DFT results

| compound | space group | system | theory | remark | isotropic hyperfine constant a(²⁹Si) [MHz] | ²⁹Si anisotropic hyperfine parameter b (with A∥ = a + 2b) [MHz] |
|---|---|---|---|---|---|---|
| silicon | - | complex formed by chromium in an interstitial position and a substitutional boron dopant, charge +1, spin 2, about Cs symmetry, nucleus: Si with 1 B at 2.09 Å and 3 Si at 2.39 Å, 4.32 Å from the atom with the most spin | HSE06 | the isotropic part lacks core polarization | -8.59 | -0.38 |
| α-quartz silicon dioxide | - | complex formed by fluorine in an interstitial position and arsenic at the silicon position, charge +1, spin 1/2, about C1 symmetry, nucleus: Si with 4 O at 1.59 to 1.65 Å, 2.88 Å from the atom with the most spin | PBEsol on HSE06 geometries | the isotropic part lacks core polarization | 10.9 | 0.78 |
| beta-silicon nitride | - | complex formed by carbon at the nitrogen position and boron at the silicon position, charge -1, spin 1/2, on the N site with 3 Si at a mean 1.73 Å, about Cs symmetry, nucleus: Si with 4 N at 1.71 to 1.75 Å, 4.1 Å from the atom with the most spin, mean of 2 alike | r2SCAN on HSE06 geometries | the isotropic part lacks core polarization | -2.71 | -0.47 |
| 4H-SiC | P63mc | O on C's site next to O on C's site, 4H polytype, charge -1, spin 1/2, on the hexagonal site of C and the hexagonal site of C, about C1 symmetry, nucleus: Si with 1 O at 1.67 Å, 2 C at 1.87 to 1.88 Å and 1 Si at 2.35 Å, 2.92 Å from the atom with the most spin | DD-PBE0 on HSE06 geometries | the isotropic part lacks core polarization | -31.2 | -5.09 |
| zircon-type hafnium orthosilicate | - | complex formed by a missing oxygen atom and a missing oxygen atom, charge -3, spin 1/2, about C1 symmetry, nucleus: Si with 3 O at 1.71 to 1.75 Å, 2.66 Å from the atom with the most spin | DD-PBE0 on HSE06 geometries | the isotropic part lacks core polarization | 51.0 | -9.49 |